- amorphous Si<sub>3</sub>N<sub>4</sub>, surface groups: 4.3 NH<sub>2</sub>/nm² + 4.3 NH/nm², reaction N-H* + Hf(NMe2)4 → N-Hf(NMe2)3* + HNMe2 (Hf(NMe2)4 = tetrakis(dimethylamido)hafnium) at a full inhibitor layer of HCOOH (bound by HCOOH + NH2* → CHO2* + NH3; 4.3 per nm²), less one molecule per cell,, 1.16 nm² cell: rev-vdW-DF2//r²SCAN+rVV10 (remark: not checked against measurements; an unconfirmed saddle; its edge-sharing tetrahedra may be unusually reactive; one patch of a glass that a learned potential made; the slab has a lower form) E<sub>TS</sub> − E(separated reactants) -0.14 eV, energy barrier with respect to the adsorbed state 0.80 eV, ΔE<sub>TS</sub>, inhibited minus uninhibited surface, each at its best site 0.49 eV